[r2SCAN + SOC] Nb2CrRh9 [P4/mmm, No. 123]: orbital moments (spins along c, Cr) = 0.000 μB, orbital moments (spins along [110], Cr) = -0.011 μB
[r2SCAN+rVV10] CsRbAuBr [R3m, No. 160]: field gradient Vzz (Au) = 0.52 ×10²¹ V/m², field gradient's asymmetry (Au) = 0.00, quadrupole coupling size (Au) = 6.92 MHz, highest NQR line (Au) = 3.46 MHz
[DFT (r2SCAN)] Ni2Au2In [P4/mbm], 197Au Mössbauer spectrum: quadrupole splitting (Au) = 2.07 mm/s, field gradient Vzz (Au) = 18.6 ×10²¹ V/m², field gradient's asymmetry (Au) = 0.55
[r2SCAN+rVV10] Sr4PSe2 [Cmcm, No. 63]: electrons per atom (filled shells, P 3p) = 4.9, band centre from the valence band top (filled shells, P 3p) = -1.98 eV, electrons per atom (filled shells, Se 4p) = 5.4, band centre from the valence band top (filled shells, Se 4p) = -3.70 eV